First-principles data

PBE+U predicts that NaNi2O3 (C2/m) has a ΔE_f of -1.28 eV per atom.